Computed values

bare Rh(111) slab, C atom (in C2H6NSi; bonded to 3 H and N; one of 2 alike) of reacted SiH3(NMe2) (split into C2H6NSi (on Rh) and 3 × H (on Rh)), θ = 1.01 nm⁻² / r2SCAN on r2SCAN+rVV10 geometries (remark: other products may be lower; the hole is probably overscreened in this small cell; a charge-transfer final state, so the main line may lie higher) / Bader charge of C with the core hole (hole charge included) -0.73 e / core-hole-induced increase in the adsorbate's Bader electron count (overestimates CT) 0.60
surface reaction cyclo[C(CH$_{2}$CH$_{3}$)(SiCl$_{3}$)CHCHCHCH]* → cyclo[C(CH$_{2}$CH$_{3}$)(SiCl$_{2}$)CHCHCHCH]* + Cl* over the Si-terminated (111) plane of NiSi$_{2}$ / r2SCAN+rVV10//rev-vdW-DF2 (remark: not checked against measurements) / surface reaction energy ΔE, each adsorbate in its own cell -1.05 eV
ZnCl + H → Zn + HCl (all species adsorbed on Cu(111)) / optB88-vdW//rev-vdW-DF2 (remark: this method puts whole depositions too far uphill) / surface reaction energy ΔE, each adsorbate in its own cell 1.25 eV
a regular Si-O bond near the interface of amorphous SiO2 on amorphous InGaZnO4, 0.1 Å into the amorphous InGaZnO4 from interface 2, total charge 0, reaction: Si-O + HF → Si-F + H-O / HSE06 + transition-state theory with a kT/h prefactor (remark: one path at one site in one model; may include a change elsewhere in the stack; not checked against measurements) / log10(k$_{f}$/s⁻¹) with zero-point energy correction at 125 °C -5.0 / log10(k$_{f}$/s⁻¹) with zero-point energy correction at 400 °C 2.5 / log10(k$_{rev}$/s⁻¹) with zero-point energy correction at 125 °C -1.2 / log10(k$_{rev}$/s⁻¹) with zero-point energy correction at 400 °C 4.8
an SnS-type monolayer of GeS, in a form with the polar displacement turned along the zigzag axis, on the polar form's lattice / LDA (remark: not checked against measurements) / energy difference ΔE relative to the polar phase 73.29 meV per 4-atom cell
gaseous Bi(NMe2)3, name: tris(dimethylamido)bismuth / binary-encounter-Bethe (BEB) theory on Hartree-Fock orbitals with an ωB97M-V threshold (remark: not checked against measurements) / total electron impact ionisation cross-section at 8 eV 0.292 Å² / total electron impact ionisation cross-section at 10 eV 1.28 Å² / total electron impact ionisation cross-section at 12 eV 2.57 Å² / total electron impact ionisation cross-section at 15 eV 5.10 Å² / total electron impact ionisation cross-section at 20 eV 11.0 Å² / total electron impact ionisation cross-section at 30 eV 19.8 Å²
Si dangling bond back-bonded to two N and one O near the Si$_{2}$N$_{2}$O/Si(001) interface, 3.4 Å into the amorphous Si2N2O from interface 2, total charge 0, reaction: Si-F + H2O → Si-OH + HF / r²SCAN (remark: one path at one site in one model; not checked against measurements) / initial state (IS) energy with the noninteracting neutral passivated defect and H$_{2}$O gas molecule as the reference 0.30 eV / energy at the top of the reaction barrier, taking the isolated uncharged passivated site plus H$_{2}$O in vacuum as zero 1.79 eV
gallium zinc oxide (amorphous, 1 Ga per 5 Zn), Zn atom (bonded to 4 O at 1.91 to 2.13 Å), defect-free quenched configuration #2 / r2SCAN with semicore states (remark: such values missed their lab check; a learned potential made the glass) / nuclear quadrupole coupling constant C_Q of ⁶⁷Zn 22.4 MHz